| crystal | symmetry | theory | volume per atom [Å³/atom] |
|---|---|---|---|
| Ni3PdC | Pm-3m | DFT-r2SCAN | 10.7 |